Computed values

transition-state theory on HSE06-D3(BJ)//r2SCAN+rVV10 predicts that the reaction O-[C3H9Si]* + Hf(NO3)4 → O-Hf(NO3)3* + [C3H9Si]NO3 at a full inhibitor layer of (dimethylamino)trimethylsilane (bound by SiMe3(NMe2) + H* → SiC3H9* + C2H7N; 2.8 per nm²), less one molecule per cell, on amorphous SiO₂ surface with an OH density of 4.1 nm⁻² (1.45 nm² cell, gas at 10 Pa) (remark: not checked against measurements; one patch of a glass that a learned potential made; the slab has a lower form; with estimated vibrations) has a log10 of the site-normalised net rate (s⁻¹) at 150 °C, parallel reactions not considered of -18.9, a log10 of the site-normalised net rate (s⁻¹) at 250 °C, parallel reactions not considered of -15.9 and a log10 of the site-normalised net rate (s⁻¹) at 350 °C, parallel reactions not considered of -13.8. ωB97M-V/SMD//B3LYP-D4 gives the aqueous cleavage of the Si-Ge bond of SiH(GeH3)(SiH3)-GeH3 (a cluster model of SiGe) by HF (3 further explicit waters, etchant at 1 mol/L, associative path) (remark: this method missed its lab check) a ΔE_elec of the product complex vs. separated reactants of -69.2 kJ mol⁻¹.